{"formula": "Sc (single atom) / free-standing pristine 1L InSe", "xc": "r²SCAN+rVV10", "remark": "this method missed its lab check; a lower state that displaces an atom of the sheet isn't counted", "E_sheet + E_free atom − E_sheet+atom at the most stable site [eV]": 3.18, "E_f at the lowest-energy site (μ_Sc = bulk Sc) [eV]": 1.02}
{"formula": "one B atom on free-standing monolayer h-BN with a 21.8° tilt boundary of pentagons and heptagons, with B-B bonds", "case": "the relaxed defect's two sides differ, and one is called the upper", "xc": "rev-vdW-DF2 on r²SCAN+rVV10 geometries", "remark": "barely checked against measurements", "BE at the most stable site (vs. gas-phase atom, positive if bound) [eV]": 2.80, "energy relative to an adatom on the pristine sheet, at its deepest site [eV]": -2.14}